crystal & space group & theory & DOS at E$_{F}$ [per eV per atom] \\
\hline
Sc2Rh & Fddd & r²SCAN & 0.76 \\
NiFeBaAs$_{2}$ & I-4m2 & r²SCAN & 0.60 \\
NiNbSe$_{5}$ & Cmcm & r2SCAN+rVV10 & 0.22 \\
Ti3CSb & Cmcm & r²SCAN & 0.56 \\
Ir$_{5}$NiCr$_{6}$ & Immm & r²SCAN & 1.17 \\
GaCoLa$_{4}$ & C2/c & r²SCAN & 0.90 \\
europium polonide (EuPo) & Fm-3m & r2SCAN+rVV10 & 0.13 \\
AuPt$_{2}$Hf$_{2}$ & P4/mbm & r²SCAN & 0.54 \\
CeCuAl3 & I4mm & r²SCAN & 0.36 \\
Cu$_{4}$Tm$_{3}$Si$_{4}$ & Immm & r²SCAN & 0.20 \\
Bi$_{2}$Rh$_{3}$As$_{2}$ & P2$_{1}$/c & r²SCAN & 0.61 \\
Al$_{4}$Zn$_{4}$Mg$_{5}$ & I4/m & r²SCAN & 0.35 \\